DFT results

With PBEsol+DMFT, we obtain for a (010) film of Ti4Fe2As3 (about 11 Å thick ({10-10} on the underlying hexagonal axes)) a maximum long-time d-shell magnetic moment in the paramagnetic phase of 1.961 μB and a largest instantaneous d-shell magnetic moment of 2.394 μB.
Calculations on the V<sub>C</sub><sup>0</sup> defect (site 3 of 4) in Ta<sub>2</sub>TiC<sub>3</sub> (tantalum titanium carbide) (space group P-3m1, no. 164) (48-atom supercell) with PBEsol+DMFT yield a maximum long-time d-shell magnetic moment in the paramagnetic phase of 0.037 μB and a largest instantaneous d-shell magnetic moment of 1.516 μB.
With PBEsol+DMFT, we obtain for the (100) facet of TaMo<sub>2</sub>B<sub>2</sub> (tantalum molybdenum boride) (space group P4/mbm, no. 127) (6.1 Å thin film) a maximum long-time d-shell magnetic moment in the paramagnetic phase of 0.145 μB, a largest instantaneous d-shell magnetic moment of 1.763 μB and a mass enhancement m*/m of 1.068.
With PBEsol+DMFT, we obtain for the O<sub>N</sub> defect (next to 3 V and 3 W) in CrV<sub>2</sub>WN<sub>4</sub> (chromium vanadium tungsten nitride) (space group P-6m2, no. 187) (1 of 16 replaced) a maximum long-time d-shell magnetic moment in the paramagnetic phase of 0.570 μB and a largest instantaneous d-shell magnetic moment of 2.002 μB.
With PBEsol+DMFT, we obtain for the (010) facet of MnZnF<sub>4</sub> (manganese zinc fluoride) (space group P2<sub>1</sub>/c, no. 14) (9.6 Å thin film) (remark: not the ground state) a maximum long-time d-shell magnetic moment in the paramagnetic phase of 4.922 μB and a largest instantaneous d-shell magnetic moment of 4.929 μB.
Calculations on the H<sub>i</sub><sup>0</sup> defect in Mn<sub>2</sub>FeGa intermetallic (space group P4/mmm, no. 123) (32-atom supercell) with PBEsol+DMFT yield a maximum long-time d-shell magnetic moment in the paramagnetic phase of 2.096 μB and a largest instantaneous d-shell magnetic moment of 2.730 μB.
Calculations on the Pt<sub>Ir</sub> defect in FeIr<sub>3</sub> intermetallic (space group Pm-3m, no. 221) (8.33% Pt substitution) with PBEsol+DMFT yield a maximum long-time d-shell magnetic moment in the paramagnetic phase of 1.048 μB and a largest instantaneous d-shell magnetic moment of 2.129 μB.
With PBEsol+DMFT, we obtain for L10 NbIr a maximum long-time d-shell magnetic moment in the paramagnetic phase of 0.112 μB and a largest instantaneous d-shell magnetic moment of 1.714 μB.